First-principles data

At the r2SCAN+rVV10 level, the (210) surface plane of orthorhombic HBO2 in Pca21 shows a surface energy of 0.45 J m⁻².
At the r2SCAN level, the (21-30) surface of Al3BC3 in P63/mmc shows a surface energy of 1.94 J m⁻².
At the r2SCAN level, the (10-11) surface plane of hexagonal BeWN2 in P63mc (remark: may be polar) shows a surface energy of 2.72 J m⁻².
According to r2SCAN, the (112) surface plane of tetragonal Pt3Si in I4/mcm has a surface energy of 1.55 J m⁻².